When Ti2LaBaO6 [P4/mmm] is calculated with r²SCAN, the mean atomic volume is 12.5 Å^3/atom. We ran SCAN+rVV10 on tin sesquiselenide [R-3m] and found that its mean atomic volume is 26.2 Å^3/atom. When PtPd5Ge3 [Amm2] is calculated with PET-OMat-S (machine-learned potential), the mean atomic volume is 15.6 Å^3/atom. We ran MACE-MPA-0 (machine-learned potential) on Cs2CdS2 [Ibam] (+1.6% biaxial strain in the (010) plane) and found that its mean atomic volume is 36.8 Å^3/atom.